Simulation summary

When the (101) surface of V4WIr5 (P4/mmm) (10.8 Å film) is calculated with r2SCAN meta-GGA (remark: doubtful: the cells may differ in a second way, such as a distortion that only some of them made, so their differences needn't come from the stated change), the D(E) averaged from about 0.2 eV below to about 0.2 eV above E<sub>F</sub> is 0.862 states/eV per atom. When Cs<sub>2</sub>LiAgBr<sub>2</sub>Cl<sub>2</sub> (#25) is calculated with M11, the calculated band-gap energy is 8.63 eV.